CCSD(T)//ωB97X-D3(BJ) run on dissociative electron ionisation of an isolated SiFBr molecule giving neutral SiF, Br⁺ and 2 outgoing electrons (remark: not checked against measurements) finished: thermochemical threshold energy at 0 K = 15.55 eV
PBEsol run on HfRhSn (space group No. 190), r²SCAN geometry finished: product ρλ of resistivity and mean free path (constant mean free path, along a) = 87.2 ×10⁻¹⁶ Ω m², product ρλ of resistivity and mean free path (constant mean free path, along c) = 16.5 ×10⁻¹⁶ Ω m², product ρλ of resistivity and mean free path (constant mean free path, from the conductivity's mean over directions) = 36.0 ×10⁻¹⁶ Ω m²
harmonic transition-state theory on rev-vdW-DF2 run on CHC(C)O(ads) → CC(C)O(ads) + H(ads) on the Ru(10-15) surface (remark: this method missed its lab check on barriers) finished: log10 of the forward rate constant in s⁻¹ (200 °C) = 7.6, log10 of the forward rate constant in s⁻¹ (300 °C) = 8.6, log10 of the forward rate constant in s⁻¹ (400 °C) = 9.4, log10 of the backward rate constant in s⁻¹ (300 °C, per site at unit coverages) = 7.6
r2SCAN run on amorphous phase of In-Ga-Zn-O with 2:1:2 cation stoichiometry, O atom (bonded to 2 In and 1 Zn; to 3 In and 1 Zn without the defect; 3.86 Å from the defect) at an O vacancy holding one H (charge +1; as H on metal; the missing O was bonded to 1 In, 1 Ga and 2 Zn; nearest metals Zn at 2.0 Å, Zn at 2.0 Å, Ga at 2.2 Å, In at 2.9 Å and Zn at 3.1 Å) (remark: not checked against measurements; a learned potential made the glass; includes a lasting rearrangement of the glass; without the cell's charged background, about 0.2 eV higher per unit of positive charge; with the core hole its sign may differ) finished: initial-state O 1s binding-energy shift (relative to its element's mean in the defect-free film) = -0.58 eV, initial-state O 1s binding-energy shift (relative to the same atom without the defect) = -0.44 eV
rev-vdW-DF2//r2SCAN+rVV10 run on bare TiN(100), reaction Mo(PhEt)2 → C16H19Mo* + H* (by C-H scission, on the surface's metal atoms; Mo(PhEt)2 = bis(ethylbenzene)molybdenum) at a full inhibitor layer of acetylacetone (enol) (bound by Hacac → C5H7O2* + ½ H2; 3.4 per nm²), less one molecule per cell,, 1.78 nm² cell (remark: not checked against measurements; a product has no bond to the surface, and might desorb; its electronic state is in doubt) finished: reaction energy (from the separated reactants to the adsorbed products) = 1.04 eV
r2SCAN on r2SCAN+rVV10 geometries run on bare CoSi2(111), ending in a Si-Co-Si trilayer, surface Si atom (bonded to 3 Co and 3 Si, and to N of the adsorbate; 0.1 Å below the adsorbate-free surface's top heavy atom) beside intact adsorbed N2H4, coverage 0.91 per nm² finished: Bader charge of Si (ground state) = 0.89 e, Bader charge of Si (with the core hole, counting its charge) = 0.00 e
ωB97M-V/SMD//B3LYP-D4 with 12 explicit outer waters run on ligand exchange [Ni(H2O)6]²⁺ + C4H5NO4²⁻ ⇄ [Ni(C4H5NO4)(H2O)3]⁰ + 3 H2O in aqueous medium, ligand, in any protonation state: L-aspartate (remark: this method missed its lab check; the method's mean absolute error on like measurements is 1.8 log units) finished: log10 of the binding constant at 25 °C = 13.5, standard Gibbs energy of reaction at 25 °C = -76.9 kJ/mol
r2SCAN ΔSCF on r2SCAN+rVV10 geometries run on bare (10-10) β-Si3N4, Al atom (in CH3Al; bonded to C, and to 3 N of the surface) of reacted AlMe2Cl (split into CH3Al (on N), CH3 (on Si) and Cl (on Si)), adsorbate coverage of 0.76 per nm² (remark: its lab check passed, but had no case like this; its calibration, in a metal, may not carry over; other products may be lower) finished: core-level Al 2p3/2 binding energy (from the vacuum level of the adsorbate-free surface, calibrated to one measured line) = 79.59 eV
r2SCAN+rVV10 run on pristine (101) facet of anatase TiO2, surface Ti atom (bonded to 5 O, and to O of the adsorbate; 0.8 Å below the adsorbate-free surface's top heavy atom) beside reacted MoOCl4 (split into Cl3MoO (on O and Ti) and Cl (on Ti)), adsorbate coverage of 0.86 per nm² (remark: other products may be lower) finished: shortest bond length Ti-O = 1.82 Å, longest bond length Ti-O = 2.06 Å, bond length Ti-O (to the adsorbate) = 2.36 Å
PBEsol + dilute-defect thermodynamics with r2SCAN vibrations run on Al2Ca (space group Fd-3m), Ca vacancy (remark: the same calculation in r2SCAN missed its lab check on diffusion in compounds) finished: log10 of the equilibrium concentration per lattice site at 400 °C (stoichiometric crystal) = -12.9, log10 of the equilibrium concentration per lattice site at 400 °C (0.2 at.% excess Al) = -8.6, log10 of the equilibrium concentration per lattice site at 400 °C (0.2 at.% excess Ca) = -17.6
optB88-vdW//rev-vdW-DF2 run on cyclo[CH2CH2CHCHCH](ads) on IrAl(110), Al/Ir-terminated (remark: the same calculation in rev-vdW-DF2 missed its lab check) finished: formation energy (against CH4(g) and H2(g)) = 4.04 eV
r2SCAN run on Ta-doped InGaZnO4 (R3m, 25% of In sites substituted, 3.1×10²¹ cm⁻³), charge-neutral periodic doped supercell, Ga and Zn in different crystal layers, at the pristine r2SCAN lattice parameters (remark: not checked against measurements) finished: mean linear lattice strain if the cell were freed = 0.346 %, lattice strain along c if the cell were freed = 0.057 %, lattice strain perpendicular to c if the cell were freed = 0.490 %, linear lattice strain per dopant density = 1.13 Å³, calculated change in the band gap from the dopants' lattice strain alone = -0.033 eV
r2SCAN+rVV10 run on alpha-cristobalite SiO2(101) initially bearing 4.9 × 10¹⁴ F/cm², with one O replaced by 2 F at each of 1.8 × 10¹⁴ sites/cm², 1.63 nm² supercell finished: mean Bader charge before the modification (surface Si bonded to 1 F of the added atoms) = 3.37 e, mean Bader charge after the modification (surface Si bonded to 1 F of the added atoms) = 3.38 e, mean length of the intact back bonds to O before the modification (surface Si bonded to 1 F of the added atoms) = 1.612 Å, mean length of the intact back bonds to O after the modification (surface Si bonded to 1 F of the added atoms) = 1.604 Å
harmonic transition-state theory on RPBE//rev-vdW-DF2 run on Langmuir–Hinshelwood step RhCl(PF3)2* + SiCl3* → Rh(PF3)2* + SiCl4* on the Si termination of RhSi(011) (structure type MnP, lattice constants b < a < c) (remark: further bonds break past the saddle) finished: log10 of the forward rate constant in s⁻¹ (200 °C, per site at unit coverages) = -0.3, log10 of the forward rate constant in s⁻¹ (300 °C, per site at unit coverages) = 2.0, log10 of the forward rate constant in s⁻¹ (400 °C, per site at unit coverages) = 3.7, log10 of the backward rate constant in s⁻¹ (300 °C, per site at unit coverages) = 6.5
HSE06 on r2SCAN+rVV10 geometries run on brookite TiO2 with 1 Al for Ti and 1 V for Ti in 8 formula units, most stable of the configurations tested, unstressed, P1 space group (remark: not checked against measurements; the brookite cell's phonons weren't tested) finished: calculated band gap = 3.26 eV
a collision-limit estimate on ωB97M(2)//PBE0-D3(BJ) run on gas-phase reaction GeMe3(SiCl3) → GeMe3 + SiCl3 (remark: not checked against measurements) finished: log10 of an upper bound on the high-pressure rate constant in s⁻¹ (200 °C) = -17.0, log10 of an upper bound on the high-pressure rate constant in s⁻¹ (300 °C) = -10.6, log10 of an upper bound on the high-pressure rate constant in s⁻¹ (400 °C) = -6.1
a collision-limit estimate on PBE0-D3(BJ) run on gas-phase reaction SiMe3(SiCl3) → SiMe3 + SiCl3 (remark: not checked against measurements) finished: log10 of an upper bound on the high-pressure rate constant in s⁻¹ (200 °C) = -17.5, log10 of an upper bound on the high-pressure rate constant in s⁻¹ (300 °C) = -11.0, log10 of an upper bound on the high-pressure rate constant in s⁻¹ (400 °C) = -6.5
rev-vdW-DF2 run on Cu(111) with adsorbed Cu(CH3) (remark: this method missed its lab check) finished: formation energy (against Cu(s), CH4(g) and H2(g)) = 1.46 eV
r2SCAN-D4//ωB97X-D3(BJ) run on reaction IrCl2Br2(g) → IrCl2Br(g) + Br(g) (remark: not checked against measurements; a ground state's spin is unsure) finished: bond dissociation energy at 0 K = 1.95 eV
r2SCAN + spin-orbit coupling + Boltzmann transport with a constant relaxation time run on rock-salt yttrium monotelluride, r²SCAN geometry (remark: the same calculation in r2SCAN missed its lab check on Hall coefficients for a constant mean free path; without dispersion, so weakly bound layers or chains may lie too far apart; the lattice has imaginary phonons at 295 K in one or more functionals) finished: ordinary weak-field Hall coefficient at 295 K (negative if electron-like) = -2.84 ×10⁻¹⁰ m³/C
r2SCAN run on Ni2ScAl (space group Fm-3m) finished: lattice constant a = 6.008 Å [lab value: a = 5.99 Å (MnCu2Al type)]
rev-vdW-DF2 run on Au substituting for Mo in free-standing monolayer 2H-MoTe2 (remark: such values missed their lab check) finished: transition level above valence band (0/-1) = 0.85 eV, transition level below conduction band (0/-1) = 0.25 eV, transition level relative to the vacuum level (0/-1) = -4.23 eV, transition level above valence band (-1/-2) = 1.36 eV, transition level below conduction band (-1/-2) = -0.25 eV, transition level relative to the vacuum level (-1/-2) = -3.72 eV
HSE06 run on monoclinic ZrO2 (space group P21/c), F on O's site next to Si on Zr's site, in its lowest form at each charge (remark: not checked against measurements) finished: relaxation volume (charge +1, Fermi level at the valence band top) = -2.6 Å³, relaxation volume (charge +1, Fermi level at the conduction band bottom) = -3.2 Å³, slope of the formation energy with tensile biaxial strain in the (001) plane (charge +1, Fermi level at the valence band top) = 202 meV/%, slope of the formation energy with tensile strain under uniaxial stress along [100] (charge +1, Fermi level at the valence band top) = 66 meV/%
r2SCAN-D4//rev-vdW-DF2 run on solid Cu(acac)2, molecular crystal, space group P21/c, 2 formula units per primitive cell (remark: the same calculation in rev-vdW-DF2 missed its lab check on differences between like compounds; melting and decomposition are ignored; this method overstates metal-organics' vapor pressures, on average over tenfold; a very soft mode may overstate the entropy and pressure) finished: log10 of the vapor pressure in Pa (25 °C) = -4.5, log10 of the vapor pressure in Pa (100 °C) = -0.1, log10 of the vapor pressure in Pa (150 °C) = 2.0, log10 of the vapor pressure in Pa (200 °C) = 3.6, sublimation temperature at a vapor pressure of 1 Torr = 428 K